First-principles data

## Hg2STe (No. 160), Bi substitutional on Te (Bi_Te), 1 in 7
LAK results
DOS within ~0.4 eV of E_F: 0.162 states/eV per atom

## PdNi7Ge4Si4 (Pm), neutral Pd-on-Ge antisite (next to 6 Ni and 2 Si), 32-atom cell
DFT (PBEsol) results
DOS within ~0.4 eV of E_F: 0.332 states/eV per atom

## hafnium rhodium germanide HfRhGe (No. 189)
DFT-LDA results
DOS within ~0.4 eV of E_F: 0.593 states/eV per atom

## Pd4SnPbGe2 (Cc)
LDA (VWN) results
DOS within ~0.4 eV of E_F: 0.294 states/eV per atom

## hafnium zirconium nitride Hf3Zr2N5 (No. 12), Sn substitutional on Hf (Sn_Hf) (site 2 of 2), 1 in 9
optB88-vdW results
DOS within ~0.4 eV of E_F: 0.296 states/eV per atom

## palladium cadmium arsenide Pd5CdAs (No. 123), neutral Cd self-interstitial (Cd_i), 28-atom cell
DFT (PBEsol) results
DOS within ~0.4 eV of E_F: 0.301 states/eV per atom

## nickel boride Ni2B (No. 140), neutral missing B atom (v_B), 24-atom cell
DFT (PBEsol) results
DOS within ~0.4 eV of E_F: 0.715 states/eV per atom

## cobalt zirconium silicide Co2ZrSi2 (No. 139)
revPBE results
DOS within ~0.4 eV of E_F: 0.555 states/eV per atom

## titanium tantalum vanadium silicide Ti2TaVSi4 (No. 25), neutral Ta-on-vanadium antisite defect (Ta_V), 32-atom cell
r2SCAN meta-GGA results
DOS within ~0.4 eV of E_F: 0.492 states/eV per atom

## Ge3Si2C (No. 8), neutral missing Si atom (v_Si) (next to 1 C), 36-atom cell
PBEsol+D3(BJ) results
DOS within ~0.4 eV of E_F: 0.199 states/eV per atom

## platinum nickel silicide PtNi3Si4 (No. 6), neutral Pt-on-Ni antisite defect (Pt_Ni) (site 3 of 3), 32-atom cell
DFT (PBEsol) results
DOS within ~0.4 eV of E_F: 0.273 states/eV per atom

## Si2CGe (P-4m2)
GFN1-xTB (tight binding) results
DOS within ~0.4 eV of E_F: 0.148 states/eV per atom

## titanium tantalum carbide TiTaC (No. 74), neutral Ta self-interstitial (Ta_i), 24-atom cell
PBE+rVV10L results
DOS within ~0.4 eV of E_F: 0.564 states/eV per atom

## tantalum niobium carbide Ta3NbC4 (No. 187), neutral Ta-on-Nb antisite defect (Ta_Nb), 32-atom cell
r2SCAN meta-GGA results
DOS within ~0.4 eV of E_F: 0.379 states/eV per atom

## In2NAs (No. 156)
r2SCAN meta-GGA results
DOS within ~0.4 eV of E_F: 0.123 states/eV per atom

## TiHfCN (No. 99), Zr substitutional on Hf (Zr_Hf) (next to 4 C and 2 N), 12.5% Zr
r2SCAN meta-GGA results
DOS within ~0.4 eV of E_F: 0.245 states/eV per atom